DFT results

Mg$_{2}$Sc$_{3}$Ni$_{2}$ (Cmmm), (1 1 0) face, 7.2 Å thick by PBEsol => electron work function 3.69 eV
CoCu$_{8}$ (I4/mmm), (0 0 1) face, 7.1 Å thick by r²SCAN+rVV10 => electron work function 4.67 eV